{"compound": "gaseous NbO(NH2)2", "system": "name: diamidooxoniobium", "method": "ωB97X-D3(BJ)", "Nb partial atomic charge (Hirshfeld) [e]": 0.76, "O partial atomic charge (Hirshfeld) [e]": -0.44, "q_Hirshfeld per amido ligand [e]": -0.16, "spin population (Hirshfeld) of the niobium atom": 0.98, "spin population (Hirshfeld) of the oxygen atom": 0.00, "Hirshfeld spin population per amido ligand": 0.01}